Simulation summary

Q: What does HSE06 give for trigonal InGeP (No. 156) (biaxially strained by -0.75% in the (0001) plane)?
A: The volume per atom is 24.5 Å3/atom.

Task: estimate the HSE06 result for rhombohedral Al7As4Sb3 (No. 146) (+2.4% [0001] uniaxial strain, lateral dimensions fixed).
Answer: theoretical direct band gap 2.126 eV, orientationally averaged effective hole mass (harmonic average) 0.234 m₀, strain energy 5.904 meV per atom and stress along the uniaxial loading direction (positive for tension) 3.045 GPa

Task: estimate the PBEsol+U result for orthorhombic VTe (No. 63) (biaxially strained by -1% in the (001) plane).
Answer: magnetic moment 0.00 Bohr magnetons per atom

Q: What does SevenNet-0 (machine-learned potential) give for monoclinic UCu2P2O10 (No. 12) ((010) biaxial strain, ε∥ = +3%, ε⊥ = 0)?
A: The strain energy is 11.38 meV per atom and the average in-plane normal stress (+ tensile, − compressive) is 4.171 GPa.

Task: estimate the PBEsol result for triclinic SrMg3PbN4 (No. 2) (ordered, space group P1, 27% unlike pairs) (remark: doubtful: it relaxed to a cell whose proportions differ from the given one's by over 8%).
Answer: volume per atom 14.4 Å3/atom

Task: estimate the PBEsol result for monoclinic ZnWO4 (remark: doubtful).
Answer: orientationally averaged effective hole mass (harmonic average) 1.068 m₀

Q: What does PBEsol give for Pt4Ni5 (I4/mmm)?
A: The a-axis length is 7.805 angstrom, the c-axis lattice parameter is 3.716 angstrom, the calculated density is 15.76 g/cm^3, the mean nearest-neighbour (NN) spacing is 2.515 angstrom, the shortest bond length from Pt to its first coordination sphere is 2.500 angstrom and the longest Pt bond length in the first coordination shell is 2.805 angstrom.

Q: What does rVV10 give for C6H8Al2O4 (P-1) (+1% uniaxial strain along [001])?
A: The strain energy is 0.023 meV per atom and the stress along the uniaxial loading direction (positive for tension) is 0.071 GPa.

Task: estimate the MS-B86bl result for monoclinic PbSnTe2 (No. 12).
Answer: theoretical band gap 0.37 eV

Task: estimate the HSE06 result for Zn3CuS4 (P-43m) (remark: doubtful: the average over energy may be far from the value at the Fermi level itself, and can even change the other way).
Answer: DOS near EF (about ±0.2 eV) 0.424 states/eV per atom

Q: What does optB86b-vdW give for InPd6Te (P4/mmm) (-1% uniaxial strain along [110])?
A: The DOS near EF (about ±0.2 eV) is 0.542 states/eV per atom.

Q: What does PBEsol give for rhombohedral Sc4Ag2MgAl (No. 166) (+2.25% [11-20] uniaxial strain, lateral dimensions fixed)?
A: The theoretical band gap is 0.00 eV.